Compound & System & Method & Remark & Result \\
\hline
Sr single atom + 2 V_Se2 (adjacent columns) in free-standing 1H-MoSe$_{2}$ monolayer & where the atom settles on the sheet & r²SCAN+rVV10 & this method missed its lab check & atom-to-midplane distance of the sheet 2.63 angstrom \\
one In adatom on freestanding monolayer h-BN with a single V_B, in-plane lattice expanded by 4% biaxially & where the atom settles on the sheet & r²SCAN+rVV10 & this method missed its lab check & atom-to-midplane distance of the sheet 0.82 angstrom \\
one Sc atom on free-standing monolayer 1T-HfSe2 with two Se vacancies, one in each face and as close as they can be & at the transition state for passing through & r²SCAN+rVV10 & - & atom-to-midplane distance of the sheet 0.61 angstrom; QTAIM charge of Sc 1.23 e; distance of closest approach between Sc and Se atoms 2.68 angstrom; distance of closest approach between Sc and Hf atoms 2.94 angstrom; deformation energy, E$_{def}$, of the 2D sheet 1.08 eV \\
one Na atom on free-standing pristine monolayer 1H-WSe$_{2}$, at 2% biaxial tension & where the atom settles on the sheet & r²SCAN+rVV10 & this method missed its lab check & atom-to-midplane distance of the sheet 3.70 angstrom \\
one aluminum atom on an unsupported, defect-free monolayer of 1T-ZrS$_{2}$ & at its energetically most favourable site & r²SCAN+rVV10 & - & atom-to-midplane distance of the sheet 3.23 angstrom; QTAIM charge of Al 1.05 e; distance of closest approach between Al and S atoms 2.56 angstrom; distance of closest approach between Al and Zr atoms 3.38 angstrom \\
one C atom on a free-standing hexagonal BN monolayer with one N atom and its three nearest neighbours removed and each of the 6 pore-edge atoms saturated by one H & at a site where it displaces an atom of the sheet & r²SCAN+rVV10 & bonds of the sheet break open & distance to the membrane center plane 1.10 angstrom; radial distance from the surface normal through the defect centre 2.86 angstrom; minimum C(guest)–H(sheet) distance 1.11 angstrom; minimum C(guest)–N(sheet) distance 1.27 angstrom; minimum C(guest)–B(sheet) distance 1.58 angstrom \\
one Nb atom on free-standing graphene with a divacancy whose 4 rim atoms are alternately substituted by N and O & where the atom settles on the sheet & r²SCAN+rVV10 & this method missed its lab check & atom-to-midplane distance of the sheet 0.97 angstrom \\
one He atom on free-standing pristine monolayer 1H-MoSe2 & in its well within the opening & r²SCAN+rVV10 & - & distance to the membrane center plane 0.00 angstrom; QTAIM charge of He -0.09 e; minimum He(guest)–Mo(sheet) distance 1.81 angstrom; guest-induced pore widening (mean lateral shift of the nearest atoms away from the guest) 0.16 angstrom; largest sheet-atom displacement 0.24 angstrom; net spin magnetic moment μ$_{s}$ 0.00 Bohr magnetons \\